We ran B2GP-PLYP-D3(BJ)//ωB97X-D3(BJ) on the gas-phase dissociative ionization e⁻ + La(SiH3)Cl2 → La(SiH3)Cl⁺ + Cl + 2 e⁻ (remark: not checked against measurements) and found that its 0 K thermochemical threshold energy is 10.99 eV.

When the gas-phase protolysis Ru(EtCp)2 + HI → Ru(EtCp)I + EtCpH (EtCpH: 1-ethylcyclopentadiene) is calculated with PBE0-D3(BJ)//ωB97X-D3(BJ) (remark: the same calculation in ωB97M-V missed its lab check on activation energies; the saddle lies below the separated products), the singlet TS enthalpy relative to isolated reactants (T = 298 K) is 92.7 kJ mol⁻¹.